Calculated properties

With HSE06 (VASP), we obtain for the O-covered Co–Ni–Co(0001) surface under a strain of +1% an E_ads(O) at 1/4 ML of -2.73 eV and a work-function change Δφ at 1/4 monolayer of 0.82 eV.
With r2SCAN (VASP, free layers: 2, k points: 12, layers: 6), we obtain for oxygen on a monolayer of Ru on Ir(111) at +8% strain an E_ads(O) at 1/4 ML of -3.65 eV and a differential O adsorption energy from 1/4 to 1/2 ML of -2.16 eV.
Calculations on O/Pd(111) (ε = -2.7%) with the mean of r2SCAN and BEEF-vdW yield an E_ads(O) at 1/4 ML of -1.20 eV, a work-function change Δφ at 1/4 monolayer of 0.55 eV and a swap energy of the two topmost layers of the oxygen-covered surface of 0.00 eV atom⁻¹.
Calculations on O/Ag(111) (ε = -2%) with r2SCAN (VASP, free layers: 2, k points: 12, layers: 4) yield an E_ads(O) at 1/4 ML of -0.33 eV and a work-function change Δφ at 1/4 monolayer of 1.29 eV.
Calculations on oxygen on a monolayer of Re on Rh on Re(0001) at +3% strain with r2SCAN (VASP, free layers: 3, k points: 12, layers: 6, spin orbit: False) yield an E_ads(O) at 1/4 ML of -4.00 eV, a differential O adsorption energy from 1/4 to 1/2 ML of -3.69 eV and an E_ads(O) from 1/2 to 1 ML of -3.37 eV.
With BEEF-vdW (VASP, free layers: 3, k points: 12, layers: 6), we obtain for oxygen adsorbed on a single atomic layer of rhenium over osmium on platinum (111) subjected to +2% strain an E_ads(O) at 1/4 ML of -3.57 eV and a work-function change Δφ at 1/4 monolayer of -0.02 eV.
With the mean of r2SCAN and BEEF-vdW, we obtain for O/Fe(110) (ε = +0.5%) an E_ads(O) at 1/4 ML of -3.43 eV, a differential O adsorption energy from 1/4 to 1/2 ML of -2.28 eV, an E_ads(O) from 1/2 to 1 ML of -1.36 eV, a work-function change Δφ at 1/4 monolayer of 0.51 eV, a ν(O–surface) at 1/4 ML coverage of 479 cm-1 and a swap energy of the two topmost layers of the oxygen-covered surface of 0.00 eV atom⁻¹.
With HSE06 (VASP), we obtain for the O-covered Re–Tc–Re(0001) surface under a strain of -2% an E_ads(O) at 1/4 ML of -3.57 eV and a work-function change Δφ at 1/4 monolayer of 0.27 eV.
Calculations on O* on the Pt(111)-supported Mo monolayer with +3% applied strain with PET-MAD (a learned potential) yield an E_ads(O) at 1/4 ML of -5.61 eV, a differential O adsorption energy from 1/4 to 1/2 ML of -5.63 eV, an E_ads(O) from 1/2 to 1 ML of -4.83 eV and a ν(O–surface) at 1/4 ML coverage of 485 cm-1.
Calculations on oxygen on a monolayer of Mo on Rh on Ir(111) with HSE06 (our DFT code, free layers: 2, k points: 12, layers: 4) yield an E_ads(O) at 1/4 ML of -4.36 eV, a differential O adsorption energy from 1/4 to 1/2 ML of -4.35 eV and a work-function change Δφ at 1/4 monolayer of -0.29 eV.
Calculations on oxygen on a monolayer of Ru on Pd(111) at -2% strain with r2SCAN (our DFT code, free layers: 3, k points: 16, layers: 7) yield an E_ads(O) at 1/4 ML of -3.17 eV.
With the mean of r2SCAN and BEEF-vdW, we obtain for O/Ni(111) (ε = +1.5%) an E_ads(O) at 1/4 ML of -2.45 eV, a work-function change Δφ at 1/4 monolayer of 0.92 eV and a swap energy of the two topmost layers of the oxygen-covered surface of 0.00 eV atom⁻¹.
With the mean of r2SCAN and BEEF-vdW, we obtain for oxygen on a monolayer of Os on Ir on Os(0001) at +2% strain an E_ads(O) at 1/4 ML of -2.81 eV, a differential O adsorption energy from 1/4 to 1/2 ML of -2.32 eV, an E_ads(O) from 1/2 to 1 ML of -1.69 eV, a work-function change Δφ at 1/4 monolayer of -0.02 eV, a ν(O–surface) at 1/4 ML coverage of 485 cm-1 and a swap energy of the two topmost layers of the oxygen-covered surface of 0.030 eV atom⁻¹.
Calculations on O/Ir(111) (ε = +1.3%) with r2SCAN (VASP, free layers: 2, layers: 4) yield an E_ads(O) at 1/4 ML of -1.88 eV and a work-function change Δφ at 1/4 monolayer of 0.02 eV.
Calculations on the O-covered Al–Mg–Al(111) surface under a strain of +2% with the mean of r2SCAN and BEEF-vdW (remark: a layer is far from its own lattice) yield an E_ads(O) at 1/4 ML of -4.45 eV, a work-function change Δφ at 1/4 monolayer of -0.04 eV and a swap energy of the two topmost layers of the oxygen-covered surface of 0.024 eV atom⁻¹.
With the mean of r2SCAN and BEEF-vdW, we obtain for oxygen on a monolayer of Os on Ru on Os(0001) at -1.3% strain an E_ads(O) at 1/4 ML of -2.51 eV, a differential O adsorption energy from 1/4 to 1/2 ML of -2.08 eV, an E_ads(O) from 1/2 to 1 ML of -1.37 eV, a work-function change Δφ at 1/4 monolayer of 0.02 eV, a ν(O–surface) at 1/4 ML coverage of 518 cm-1 and a swap energy of the two topmost layers of the oxygen-covered surface of -0.11 eV atom⁻¹.
Calculations on O on 2 ML Pd/Pt(111) with the mean of r2SCAN and BEEF-vdW yield an E_ads(O) at 1/4 ML of -1.32 eV, a differential O adsorption energy from 1/4 to 1/2 ML of -0.66 eV, an E_ads(O) from 1/2 to 1 ML of 0.6 eV, a work-function change Δφ at 1/4 monolayer of 0.50 eV, a ν(O–surface) at 1/4 ML coverage of 439 cm-1 and a swap energy of the two topmost layers of the oxygen-covered surface of 0.00 eV atom⁻¹.
Calculations on O/Re(1 ML)/Pd(111) with RPA (GPAW) yield an E_ads(O) at 1/4 ML of -3.41 eV and a differential O adsorption energy from 1/4 to 1/2 ML of -3.41 eV.
Calculations on oxygen on Zr(0001) at +2% strain with r2SCAN (VASP, cutoff ev: 650, free layers: 2, k points: 12, layers: 4) yield an E_ads(O) at 1/4 ML of -6.38 eV and a ν(O–surface) at 1/4 ML coverage of 427 cm-1.
With BEEF-vdW (VASP, free layers: 3, k points: 12, layers: 6), we obtain for oxygen adsorbed on a single atomic layer of rhodium over iridium on silver (111) subjected to +2% strain an E_ads(O) at 1/4 ML of -2.36 eV and a differential O adsorption energy from 1/4 to 1/2 ML of -1.75 eV.
With BEEF-vdW (VASP, free layers: 2, k points: 12, layers: 4), we obtain for O/Pd(1 ML)/Au(111) an E_ads(O) at 1/4 ML of -1.11 eV and a differential O adsorption energy from 1/4 to 1/2 ML of -0.79 eV.
Calculations on an oxygen adlayer on Sc(0001) with the second metal layer replaced by Lu with the mean of r2SCAN and BEEF-vdW (remark: a layer is far from its own lattice) yield an E_ads(O) at 1/4 ML of -6.49 eV and a swap energy of the two topmost layers of the oxygen-covered surface of 0.23 eV atom⁻¹.
Calculations on O* on the Ir(111)-supported Al monolayer with +4% applied strain with PET-MAD (a learned potential) yield an E_ads(O) at 1/4 ML of -5.19 eV, a differential O adsorption energy from 1/4 to 1/2 ML of -5.81 eV, an E_ads(O) from 1/2 to 1 ML of -6.62 eV and a ν(O–surface) at 1/4 ML coverage of 464 cm-1.
With the mean of r2SCAN and BEEF-vdW, we obtain for oxygen on Sc(0001) an E_ads(O) at 1/4 ML of -6.50 eV, a differential O adsorption energy from 1/4 to 1/2 ML of -6.46 eV, an E_ads(O) from 1/2 to 1 ML of -6.43 eV, a ν(O–surface) at 1/4 ML coverage of 283 cm-1 and a swap energy of the two topmost layers of the oxygen-covered surface of 0.00 eV atom⁻¹.